Q: What does r2SCAN meta-GGA give for the (001) surface of tetragonal silver cadmium aluminum sulfide AgCd$_{2}$AlS$_{4}$ (I-42m, #121) (terminated by half a layer of Cd, with 2 S beneath)?
A: The outward shift δz of outer Cd atoms with respect to mid-slab is -1.25 Å.

Task: estimate the r2SCAN meta-GGA result for the (001) surface of monoclinic zirconium rhodium silicide Zr$_{3}$Rh$_{7}$Si$_{4}$ (C2/m, #12) (Si-terminated, with RhSi beneath).
Answer: vacuum work function 4.92 eV

Q: What does HSE06 hybrid DFT give for the (100) surface of monoclinic Mg(ClO$_{4}$)$_{2}$·2H$_{2}$O (C2/m, #12) (O-terminated, with O and 2 H beneath, from the bulk band edges)?
A: The CBM depth below vacuum is 1.53 eV.

Task: estimate the HSE06 hybrid DFT result for a niobium substitutional on zirconium neighboring a fluorine interstitial in monoclinic ZrO$_{2}$ (P2$_{1}$/c, #14) (remark: Nb_Zr–F_i can rearrange into a lower defect; the host may rearrange around F_i(0); F_i can rearrange into a lower defect).
Answer: association energy (Nb$_{Zr}^{+}$ + F$_{i}^{0}$ ⇌ (Nb$_{Zr}$-F$_{i}$)$^{+}$, positive = bound) -0.03 eV

Task: estimate the r2SCAN meta-GGA result for the (001) surface of Mg7Sn (I4/mmm) (ending in 2 Mg over MgSn).
Answer: vacuum work function 3.87 eV

Task: estimate the r2SCAN+U+rVV10 result for the (001) surface of monoclinic rubidium chromium iodide RbCrI$_{3}$ (C2/c, #15) (Rb-terminated, with 2 I beneath, from the bulk band edges).
Answer: CBM depth below vacuum 3.73 eV

Task: estimate the r2SCAN meta-GGA result for the (10-10) surface of hexagonal Ca$_{5}$P$_{3}$H (P6$_{3}$/mcm, #193) (P-terminated, with Ca beneath).
Answer: energy of the lowest unoccupied surface state below the CBM 0.35 eV and isotropic surface stress f (tensile positive) -0.1 N/m

Q: What does r2SCAN with HSE06 band edges give for interstitial Hf in Ba2Hf3O8 (C2/m) (in the growth that favours it most) (remark: further charges may be stable)?
A: The energy of defect formation with the Fermi level at the gap centre is -2.55 eV.

Q: What does r2SCAN+rVV10 give for the (010) surface of monoclinic magnesium zinc telluride Mg$_{2}$ZnTe$_{3}$ (Cc, #9) (MgZnTe$_{2}$-terminated, with MgTe beneath)?
A: The outward shift δz of outer Mg atoms with respect to mid-slab is -0.47 Å, the outward shift δz of outer Te atoms with respect to mid-slab is 0.19 Å and the outward shift δz of outer Zn atoms with respect to mid-slab is -0.57 Å.

Task: estimate the r2SCAN meta-GGA result for the (010) surface of monoclinic SrCaLaBiO$_{6}$ (Pc, #7) (O-terminated, with O and LaO beneath).
Answer: energy of occupied surface states above the valence band maximum 0.66 eV, energy of the lowest unoccupied surface state below the CBM 0.49 eV and isotropic surface stress f (tensile positive) 0.2 N/m

Q: What does r2SCAN meta-GGA give for Sr2DyCu2GaO7(4 1 1) surface (Ima2, no. 46) (top layer Sr, then Cu2O4 (out of Cu2O5) and Dy2O)?
A: The vacuum work function is 4.38 eV.

Task: estimate the r2SCAN+rVV10 result for the (100) surface of As2TeSe2 (C2/m) (ending in Te over As).
Answer: isotropic surface stress f (tensile positive) 0.1 N/m

Task: estimate the r2SCAN meta-GGA result for the (11-1) surface of monoclinic ordered BeGeAs$_{0.5}$P$_{1.5}$ (C2, #5) (GeP-terminated, with BeP beneath, from the bulk band edges).
Answer: CBM depth below vacuum 4.45 eV

Q: What does HSE06 hybrid DFT give for Si vacancy in SiSe2 (I-42d) (remark: further charges may be stable)?
A: The (0/2−) defect level above the top of the valence band is 2.07 eV, the (0/2−) defect level below the bottom of the conduction band is 1.21 eV, the (2−/4−) defect level above the top of the valence band is 3.08 eV and the (2−/4−) defect level below the bottom of the conduction band is 0.20 eV.

Q: What does HSE06 hybrid DFT give for a random mixed crystal of Ag$_{0.312}$Cu$_{2.688}$PS$_{4}$ (Pmn2$_{1}$, #31)?
A: The bandgap to the lowest conduction state at the zone-edge wave vector (0, 0.5, 0) is 2.56 eV.

Task: estimate the r2SCAN+rVV10 with HSE06 band edges result for a bromine substitutional on selenium in orthorhombic yttrium selenide Y$_{2}$Se$_{3}$ (Fddd, #70) (Wyckoff 16e, fractional coordinates (0.37, 0.12, 0.12), defect formation energy minimized over allowed chemical potentials).
Answer: energy of defect formation with the Fermi level at the gap centre -0.58 eV